compound	symmetry	method	remark	computed lowest direct bandgap [eV]
monoclinic ordered Hf0.5Zr0.5Se2	C2/m, monoclinic	HSE06@PBE	doubtful: the step to a band edge, which was taken from another method's bands, may not hold here	0.944